Y2TaNbSn2 [P-4m2], +1.5% shear strain between [110] and [001] / DFT-r2SCAN / mean distance to the nearest neighbour: 2.973 Å / shortest distance from Ta to its first shell of neighbours: 2.929 Å / longest distance from Ta to its first shell of neighbours: 2.989 Å